Simulation summary

thermal ALD of CoSi2 on Co/Si-terminated CoSi2(110) from Co(iPr-dad)2, then SiH2Cl2, doses: 10 Pa for 2 s then 100 Pa for 10 s, with 5 s purges, iPr-dad: 1,4-diisopropyl-1,4-diazabutadiene
functional: a mean-field microkinetic model on optB88-vdW//rev-vdW-DF2 (worse than guessing on published processes)
remark: this model missed its lab check; the model has no sink for the precursor's carbon, so any that stays limits growth; some by-products' volatility is assumed; saturation is unsure, as dense layers rebuild the surface; no growth of CoSi2, with solid C favoured; that may be false, as this functional puts deposition too far uphill; not yet steady
net Co growth per cycle (400 °C): 0.013 atoms/nm²
net Si growth per cycle (400 °C): 0.026 atoms/nm²